{"compound": "Mn1 Ta3", "space_group": "P4/mmm", "method": "DFT-r2SCAN", "N(EF) including spin-orbit coupling [per eV per atom]": 0.62, "E_coh with spin-orbit coupling [eV atom⁻¹]": 6.47}
{"compound": "Au1 S1", "space_group": "C2/c", "method": "DFT-r2SCAN", "N(EF) including spin-orbit coupling [per eV per atom]": 0.27}
{"compound": "BaBiPtO6", "space_group": "P312", "method": "DFT-r2SCAN", "N(EF) including spin-orbit coupling [per eV per atom]": 0.53}
{"compound": "Nb2 Ta2 Ti1", "space_group": "C2/m", "method": "DFT-r2SCAN", "N(EF) including spin-orbit coupling [per eV per atom]": 1.55, "E_coh with spin-orbit coupling [eV atom⁻¹]": 6.46}